Calculated properties

crystal & symmetry & method & mean first-shell distance at the P site [angstrom] \\
\hline
KSePS & Cc, monoclinic & DFT-PBEsol & 2.037 \\
Ga3BNP3 & Cm, monoclinic & DFT-r2SCAN & 2.233 \\
InAl2NP2 & Cm, monoclinic & DFT-r2SCAN & 2.670 \\
LiPS & P2_1/m, monoclinic & r²SCAN+rVV10 & 2.105 \\
P2SSe2 & C2/m, monoclinic & r²SCAN+D3(BJ) & 2.463 \\